Simulation summary

DFT-LDA run on ZnGeN2 (R3m), germanium-site vanadium, 1 in 7 (remark: doubtful: the k-mesh, or the interpolation on it, may be too coarse) finished: total magnetization of the cell = 0.926 μ_B, largest atomic spin magnetic moment = 0.946 μ_B
DFT (PBEsol) run on Sr3HfTi2O9 (Cmmm), titanium-site bismuth, 1 in 4 finished: total magnetization of the cell = 0.985 μ_B, largest atomic spin magnetic moment = 0.198 μ_B
DFT (PBEsol) run on InGaAlSb3 (Cm), neutral Sb interstitial, 36-atom cell (remark: doubtful) finished: total magnetization of the cell = 0.208 μ_B, largest atomic spin magnetic moment = 0.021 μ_B
DFT (PBE) run on Li2IrReO6 (R-3), neutral missing lithium atom, 40-atom cell finished: total magnetization of the cell = 0.993 μ_B, largest atomic spin magnetic moment = 0.245 μ_B
DFT (PBEsol) run on monteponite (CdO), cadmium-site chromium, 25% Cr (remark: doubtful: the moment doesn't fit the electron count, so bands are partly filled on this k-mesh) finished: total magnetization of the cell = 3.888 μ_B, largest atomic spin magnetic moment = 3.419 μ_B
PBE+D3 run on GeSiO4 (Cmmm), neutral Si vacancy, 48-atom cell (remark: doubtful: the moment doesn't fit the electron count, so bands are partly filled on this k-mesh) finished: total magnetization of the cell = 3.353 μ_B, largest atomic spin magnetic moment = 0.287 μ_B
r2SCAN meta-GGA run on SnSiC2 (P3m1), Bi substituting for Sn (site 3 of 3), 16.7% Bi finished: total magnetization of the cell = 1 μ_B, largest atomic spin magnetic moment = 0.410 μ_B
RPBE run on ScIn3O6 (R3), neutral missing indium atom (site 1 of 3), 30-atom cell finished: total magnetization of the cell = 3 μ_B, largest atomic spin magnetic moment = 0.459 μ_B
DFT-LDA run on ScAlN2 (R-3m), Hg substituting for Al, 1 in 8 (remark: doubtful) finished: total magnetization of the cell = 0.375 μ_B, largest atomic spin magnetic moment = 0.059 μ_B
DFT (PBEsol) run on Li2CuMoWO8 (P1), neutral Cu-on-Li antisite (site 2 of 2), 26-atom cell (remark: doubtful: the moment doesn't fit the electron count, so bands are partly filled on this k-mesh) finished: total magnetization of the cell = 0.706 μ_B, largest atomic spin magnetic moment = 0.456 μ_B
DFT (PBE) run on CdInGaO4 (Imma), oxygen-site nitrogen (next to 1 Cd, 1 Ga and 2 In), 1 in 16 finished: total magnetization of the cell = 1 μ_B, largest atomic spin magnetic moment = 0.400 μ_B
DFT (PBE) run on YSi2NbO8 (I-4), B substituting for Si (site 2 of 2), 1 in 4 finished: total magnetization of the cell = 1 μ_B, largest atomic spin magnetic moment = 0.133 μ_B